First-principles data

MoGe (space group P213) by PET-OMAD-S (machine-learned potential) (remark: without LO-TO splitting) => highest zone-center phonon frequency 302 cm-1
AuAgPb4 (space group P4/mmm) by HSE06 => lowest optical phonon at the zone centre (negative if imaginary) 26.87 cm⁻¹
IrNbTaTi (space group F-43m), (001) plane strained biaxially by -1.5%, remaining dimensions unchanged by WC => density of states within about 0.2 eV of the Fermi level 0.706 states/eV per atom, mean Fermi velocity 3.818 10⁵ m/s, energy relative to the unstrained cell 11.87 meV/atom, mean in-plane stress, positive in tension -8.380 GPa
PS$_2$Se$_2$Tl (space group P1), fixed InPS$_2$Se$_2$ cell by PBEsol (remark: doubtful) => static dielectric constant 15.9
BeMg$_3$OP$_2$ (space group P4/mmm) by PBEsol => volume 16.9 Å³/atom
half-Heusler TiCoAs (space group F-43m), at 12 GPa by PBEsol => lowest optical phonon at the zone centre (negative if imaginary) 286.1 cm⁻¹
AlCo$_2$Ga$_2$Ir (space group I4mm) by SevenNet-l3i5 (machine-learned potential) => volume 12.6 Å³/atom
CrB-type scandium monosilicide, pressurized to 7.5 GPa by r²SCAN => longest distance from Sc to its first shell of neighbours 2.896 Å, change in volume -6.015 %
TaSiP2 (space group Amm2) by HSE06 => calculated band gap 0.00 eV
AlAu$_2$Cu$_9$ (space group P-3m1) by r2SCAN+SOC => volume 12.7 Å³/atom
FeB-type hafnium monosilicide, biaxially strained by +1.5% in the (100) plane by HSE06 => lowest optical phonon at the zone centre (negative if imaginary) 105.5 cm⁻¹
FeHf$_5$S$_6$ (space group P-31m) by r²SCAN (remark: not the ground state) => density of states within about 0.4 eV of the Fermi level 0.414 states/eV per atom, spin polarisation near the Fermi level 7.05 %, highest zone-centre vibration of the computed cell 348.2 cm⁻¹, largest spin moment on one atom 3.120 μB